DFT results

According to PBE0-D3(BJ), gaseous S(OiPr)2 has a central-atom-to-ligand S-O distance of 1.626 Å, an IAO atomic charge at the S center of 0.61 e and a q_Bader(S), central atom of 1.14 e. At the ωB97X-D3(BJ) level, gaseous SOBr2⁻ (doublet, anion of: thionyl bromide) shows a R_S–O of 1.461 Å, a distance from central S to ligand Br of 2.547 Å, a ∠Br–S–Br of 159 deg and a bromine–sulfur–oxygen angle of 101 deg. According to ωB97X-D3(BJ), gaseous SOCl2⁺ (doublet, cation of: thionyl chloride) has a R_S–O of 1.427 Å, a distance from central S to ligand Cl of 1.948 Å, a ∠Cl–S–Cl of 107 deg and a chlorine–sulfur–oxygen angle of 115 deg. At the ωB97X-D3(BJ) level, gaseous SOF3⁺ (singlet, cation of: trifluorooxosulfur) shows a R_S–O of 1.378 Å, a distance from central S to ligand F of 1.484 Å, a ∠F–S–F of 101 deg and a fluorine–sulfur–oxygen angle of 117 deg. According to PBE0-D3(BJ), gaseous SO2Cl2 has a central-atom-to-ligand S-O distance of 1.416 Å, a central-atom-to-ligand S-Cl distance of 2.013 Å, an IAO atomic charge at the S center of 2.06 e and a q_Bader(S), central atom of 2.95 e. According to ωB97X-D3(BJ), gaseous SO2Cl (name: chlorodioxosulfur) has a distance from central S to ligand O of 1.434 Å, a R_S–Cl of 2.063 Å, a chlorine–sulfur–oxygen angle of 108 deg and a ∠O–S–O of 122 deg. According to ωB97X-D3(BJ), gaseous SO2⁻ (doublet, anion of: sulfur dioxide) has a distance from central S to ligand O of 1.504 Å and a ∠O–S–O of 114 deg.